The (010) facet of Pt₃Co₄Rh in C2/m (5.3 Å film) was studied in WC, where its magnetization M equals 1.24 Bohr magnetons per atom.

Within hybrid DFT (HSE06), Ca₆SeTeS₄ in C2 is found to have an E_mix (ref. Ca₆SeTe₅ and Ca₆SeS₅, both C2/m) of 32.29 meV atom⁻¹.

The Br_S defect (site 2 of 3) in wurtzstannite ZnCu₂GeS₄ (1 in 16) was studied in DFT (r2SCAN), where its substitutional energy equals 1.19 eV.

Within MVS, Fe substituting for Ti in Ba2ZrTiO6 in P4mm (1 in 4) is found to have a theoretical energy gap between occupied and unoccupied states of 0.518 eV.

Within DFT-LDA, TiInK₂Cl₆ in R3̄ (remark: doubtful: it includes the strain energy of another functional's geometry) is found to have a formation enthalpy of -1.73 eV per atom.

The (101̄1) facet of Ag₂Pt in P3̄m1 (6.9 Å film) was studied in HISS, where its work function equals 4.53 eV.

Within DFT-LDA, NaH in Fm3̄m is found to have a polycrystalline longitudinal elastic wave velocity v_l of 6.132 km s⁻¹, a transverse elastic wave velocity in the polycrystal of 3.848 km s⁻¹ and an elastic-constant Debye temperature T_D of 537.7 K.

Within PET-OMat-S (machine-learned potential), Ga substituting for Si (site 3 of 4) in SnSi2N4 in Pm (1 in 8) is found to have a substitutional energy of 3.34 eV.

Within hybrid DFT (HSE06), the neutral V_Ge defect (site 7 of 7) in Sn₂Si₅Ge₇ in P1 (28-atom cell) is found to have a theoretical energy gap between occupied and unoccupied states of 0.000 eV.

Within rMS-RPBEl, the neutral v_V defect (site 1 of 2) in V₂Nb₃HfN₆ in P3m1 (48-atom cell) is found to have an electronic DOS in a window of about ±0.4 eV centered on the Fermi energy of 0.367 states/eV per atom.

Within HISS, a (001) surface slab of MgBaS₂ (about 9 Å thick (on the ordered crystal's own axes), with Pb for the outermost Ba) is found to have an electron affinity of 3.55 eV.

Within BEEF-vdW, Al₅Rh₄Ir in P4/mmm is found to have an electronic DOS in a window of about ±0.4 eV centered on the Fermi energy of 0.322 states/eV per atom.

ZnPo in F-43m was studied in HISS, where its theoretical smallest direct gap equals 0.715 eV.

A (001) surface slab of RuLa₅Te₄ (about 10 Å thick (on the ordered crystal's own axes), with Fe for the outermost Ru) was studied in DFT (PBEsol), where its nearest-neighbor distance averaged over all atoms equals 2.911 Å, its distance between the outermost atomic planes equals 6.575 Å and its shortest interatomic distance between a substituted site and the remainder of the film equals 2.621 Å.

A sheet of VP2S6 in R3 (1 layer) was studied in TASK, where its max. atomic spin moment m_s equals 1.637 μB.

Within HISS, the (101̄1) facet of Ni₆YGe₆ in P6/mmm (3.8 Å film) is found to have a theoretical VBM–CBM gap of 0.00 eV.